[MACE-MPA-0 (machine-learned potential)] HfZrSi2O8 (I-4m2): volume per atom = 11.2 A^3/atom